Calculated properties

PET-MAD-S 1.6 (machine-learned potential) predicts that Sb2AlAs3 [P-3m1] has a ΔEf of 0.0 eV/atom. r²SCAN predicts that ZrScFePd [I4/mmm] has a ΔEf of -0.4 eV/atom. optB86b-vdW predicts that Hg4BeS4Te [Imm2] (remark: doubtful: it includes the strain energy of another functional's geometry) has a ΔEf of -0.3 eV/atom. GGA-PBEsol predicts that Ba2MgAgAu4Zn4 [C2/m] has a ΔEf of -0.4 eV/atom.